First-principles data

PET-MAD-S 1.6 (machine-learned potential) predicts that δ-Ni₂Si ((001) plane strained biaxially by -1.5%) has a strain energy of 4.669 meV atom⁻¹ and a direction-averaged in-plane stress σip (positive for tension) of -4.848 GPa.